the coincidence interface of RuAl(110) with Ti(0001) (coincidence lattice with 10:18 surface cells, θ = 5.3°, ε(Ti) = -2.2%, -4.2%) was studied in r2SCAN (remark: an idealized interface; the partner is strained, as a thick film wouldn't be), where its smallest cross-interface Al-Ti distance equals 2.73 Å and its smallest cross-interface Ru-Ti distance equals 2.46 Å.